When a Ga atom (bonded to 4 O; 3.76 Å from the defect) at an O vacancy holding one H (charge -1; as H on metal; the missing O was bonded to 3 Ga; nearest metals Ga at 1.8 Å, Ga at 1.8 Å, Ga at 1.9 Å, Zn at 3.6 Å and Ga at 3.6 Å) in amorphous Ga-Zn oxide (Ga:Zn = 5:1) is calculated with HSE06 on r²SCAN geometries (remark: such values missed their lab check; a learned potential made the glass; metals trap two of the electrons), the quadrupole coupling C_Q of ⁷¹Ga is 20.1 MHz.
When a Ga atom (bonded to 5 O at 1.90 to 2.04 Å) in In-Ga-O in the amorphous phase (In:Ga at. ratio 1:5) (defect-free quenched configuration #7) is calculated with LAK on r²SCAN geometries (remark: such values missed their lab check; a learned potential made the glass), the quadrupole coupling C_Q of ⁷¹Ga is 22.3 MHz.
We ran r²SCAN with semicore states on a Ga atom (bonded to 5 O at 1.89 to 2.02 Å) in amorphous In-Ga-Zn-O (In:Ga:Zn = 1:4:1) (defect-free quenched configuration #3) (remark: such values missed their lab check; a learned potential made the glass) and found that its quadrupole coupling C_Q of ⁷¹Ga is -13.2 MHz.
When a Ga atom (bonded to 5 O; 2.81 Å from the defect) at an O vacancy holding two H (charge 0; as two H on metals; the missing O was bonded to 1 In and 2 Ga; nearest metals Ga at 2.0 Å, Ga at 2.2 Å, In at 2.3 Å, Ga at 2.8 Å and Ga at 3.5 Å) in amorphous In-Ga oxide (In:Ga = 1:2) is calculated with LAK on r²SCAN geometries (remark: such values missed their lab check; a learned potential made the glass), the quadrupole coupling C_Q of ⁷¹Ga is 10.7 MHz.
When a Ga atom (bonded to 4 O; 3.88 Å from the defect) at interstitial H (charge -1; as a hydroxyl; nearest metals Ga at 2.5 Å, Ga at 2.6 Å, Ga at 2.9 Å, Ga at 3.2 Å and Ga at 3.2 Å) in amorphous form of Ga2O3 is calculated with HSE06 on r²SCAN geometries (remark: such values missed their lab check; a learned potential made the glass; it may ionize in a larger cell; metals trap two of the electrons), the quadrupole coupling C_Q of ⁷¹Ga is -19.6 MHz.